{"formula": "Mg on Hf's site near the interface of monoclinic HfO2(001) on amorphous SiO2", "case": "site bonded to 7 O atoms, 1.2 Å on the monoclinic HfO2 side of interface 2", "xc": "HISS", "remark": "one site in one model; shallow levels aren't counted; a charge that is stable in HSE06 wasn't tried in r2SCAN", "stable charge q for E_F at the VBM of monoclinic HfO2 [e]": 2, "stable charge with the Fermi level at the CBM of monoclinic HfO2 [e]": -2}